Computed values

When monoclinic yttrium oxide hydroxide is calculated with r2SCAN meta-GGA, the volume is 11 Å^3/atom.

When the (0001) surface of CaZrTeO6 in P312 is calculated with r2SCAN meta-GGA, the surface energy γ is 0.8 J/m^2.

When cubic Zr26N27 in Fm-3m is calculated with DFT-LDA, the shear elastic modulus is 168 GPa and the Young's modulus is 418 GPa.

When Mg2RhGa in Fm-3m is calculated with r2SCAN meta-GGA, the formation enthalpy is -0.3 eV per atom.

We ran PBE0 on monoclinic CuTa12Mo11O48 in C2 and found that its formation enthalpy is -2.4 eV per atom.

We ran DFT (PBEsol) on the (310) surface plane of cubic VMo in Pm-3m and found that its work function φ is 4.0 eV.

When triclinic Mg7PtMo16O56 in P1 is calculated with HSE06 hybrid DFT, the formation enthalpy is -2.1 eV per atom.

When tetragonal Y4ZrSi3 in I4/mcm is calculated with r2SCAN meta-GGA, the bulk modulus B0 is 78 GPa.

We ran r2SCAN meta-GGA on orthorhombic YNi4Ge in Cmmm and found that its formation enthalpy is -0.5 eV per atom.

We ran r2SCAN meta-GGA on La4Ir11 in C2/m and found that its crystal density is 15.74 g/cm^3, its ΔE vs. competing phases is 77 meV per atom, its cohesive energy Ec is 6.82 eV per atom and its N(EF) is 0.78 per eV per atom.

When RaMgGe in P4/nmm is calculated with HSE06 hybrid DFT, the theoretical energy band gap is 0.0 eV.

We ran r2SCAN meta-GGA on the (111) surface of HfNi2Pt in P4/mmm (no spin) and found that its work function φ is 4.8 eV.

We ran r2SCAN meta-GGA on tetragonal YZr5N8 in I-4 and found that its volume is 11 Å^3/atom.

When tetragonal Fe18CoGa4Te4 in P4/mmm is calculated with r2SCAN meta-GGA, the shear elastic modulus is 50 GPa and the Young's modulus is 129 GPa.

When monoclinic Ni2PtRhO8 in P2/m is calculated with r2SCAN meta-GGA, the largest atomic magnetic moment is 0.46 Bohr magnetons, the saturation magnetization is 0.07 T and the abs(P(EF)) is 53 %.

We ran r2SCAN+rVV10 on orthorhombic SrCaTeSe in Pnma and found that its volume is 31 Å^3/atom.